Calculated properties

compound; space group; theory; remark; mixing enthalpy with respect to I-4 LiAgIn2S4 and I-4 LiAgIn2Se4 [meV/atom]
LiAgIn2Se2S2; C2; DFT-LDA; doubtful: it includes the strain energy of another functional's geometry; 2.099